First-principles data

compound	space group	case	lab value	theory	remark	magnetization M [μB/atom]
rhombohedral PtPdNi2 (11-20)	R-3m, #166	8.0 Å thick film	-	DFT-r2SCAN	-	0.66
Mn3Ga	-	(10-10) film, about 9 Å thick, with aluminum in place of the outermost gallium	-	DFT-HSE06	-	2.70
trigonal Ru3Co2 (10-10)	P-3m1, #164	9.1 Å thick film	-	DFT-r2SCAN	-	0.85
tetragonal MnGaAl2 (100)	I4/mmm, #139	5.6 Å thick film	-	DFT-PBEsol	-	0.51
monoclinic Gd2OS2 (010)	P21/c, #14	10.4 Å thick film	-	HISS	-	2.80
Fe2Pt3	Fdd2	-	-	DFT-r2SCAN	-	1.52
Pu2O3	P-3m1	-	-	DFT-r2SCAN	-	2.00
tetragonal Fe3Pt	I4/mmm, #139	-	Fe3Pt (Cu3Au type, Pm-3m): saturation moment per atom = 2.24 μB (0 K, ordered state)	DFT-PBEsol	-	2.04
hexagonal UPdGa	P-62m, #189	-	-	DFT-r2SCAN	-	0.79
orthorhombic SrLaCo (100)	Cmcm, #63	5.9 Å thick film	-	DFT-HSE06	doubtful: a label or description may not fit the structure that was computed	0.30
monoclinic Pd2Co8Ni	C2/m, #12	-	-	HSE03	-	1.57
rhombohedral MnPt3Sb8	R-3, #148	-	-	DFT-HSE06	not the ground state	0.25
TiMnIrZn	-	(110) film, about 8 Å thick, with tantalum in place of the outermost titanium	-	HISS	-	0.88
monoclinic CoAg3Cu2 (100)	C2/m, #12	12.3 Å thick film	-	DFT-HSE06	-	0.32
rhombohedral Ti2Pd2Sn	R-3m, #166	-	-	DFT-PBEsol	-	0.29
monoclinic CoGeO3 (cobalt metagermanate)	C2/c, #15	(001)-oriented surface, 9.9 Å thick film	-	DFT-PBEsol	-	0.60